Simulation summary

scission of SiCl$_2$I* into SiClI* and Cl* on the (011) face of IrSi terminated by Si (axes b < a < c)
functional: harmonic transition-state theory on rev-vdW-DF2
remark: this method missed its lab check on barriers
decadic logarithm of the forward rate coefficient in s⁻¹ at 200 °C: 12.1
decadic logarithm of the forward rate coefficient in s⁻¹ at 300 °C: 12.2
decadic logarithm of the forward rate coefficient in s⁻¹ at 400 °C: 12.3
log10(k$_{rev}$/s⁻¹) at 300 °C, per site at unit coverages: 5.6

reaction Si(CH3)3(OC(CF3)(CHC(CF3)(O)))* → hfac* + Si(CH3)3* on Ru(0001), hfac: hexafluoroacetylacetonate
functional: harmonic transition-state theory on RPBE//rev-vdW-DF2
remark: the reactant is unbound in this method, so this means little
decadic logarithm of the forward rate coefficient in s⁻¹ at 200 °C: -2.4
decadic logarithm of the forward rate coefficient in s⁻¹ at 300 °C: 0.1
decadic logarithm of the forward rate coefficient in s⁻¹ at 400 °C: 1.8

the reaction Mo(CH2CHCHCH2)2(CH2CHCCH2)* → Mo(CH2CHCHCH2)2* + CH2CHCCH2* on Mo(110)
functional: harmonic transition-state theory on r²SCAN+rVV10//rev-vdW-DF2
remark: the same calculation in rev-vdW-DF2 missed its lab check on barriers; only an estimate, as no saddle converged; further bonds break past the saddle
decadic logarithm of the forward rate coefficient in s⁻¹ at 200 °C: 8.3
decadic logarithm of the forward rate coefficient in s⁻¹ at 300 °C: 9.0
decadic logarithm of the forward rate coefficient in s⁻¹ at 400 °C: 9.5
log10(k$_{rev}$/s⁻¹) at 300 °C, per site at unit coverages: 1.4

reaction CH$_3$C(O)CHCHCHCH* + O* → CH$_3$C(O)CHCHCHC* + OH* on the Rh(211) surface
functional: harmonic transition-state theory on rev-vdW-DF2
remark: this method missed its lab check on barriers
lg(k$_f$/s⁻¹) at 200 °C, site-normalised, unit coverages: 7.6
lg(k$_f$/s⁻¹) at 300 °C, site-normalised, unit coverages: 8.5
lg(k$_f$/s⁻¹) at 400 °C, site-normalised, unit coverages: 9.2
log10(k$_{rev}$/s⁻¹) at 300 °C, per site at unit coverages: 1.9